Simulation summary

diamond cubic Si (space group Fd-3m), B on Si's site next to Ga on Si's site, charge -1, spin 1/2, about C3v symmetry, nucleus: Si with 4 Si at 2.36 Å, 6.47 Å from the atom with the most spin, mean of 3 alike
functional: DD-PBE0 on HSE06 geometries
remark: probably depends on the cell's size; the isotropic part lacks core polarization
isotropic part of the ²⁹Si hyperfine tensor: -1.90 MHz
axial spin-dipolar term b of the ²⁹Si A-tensor (A∥ = a_iso + 2b): -1.79 MHz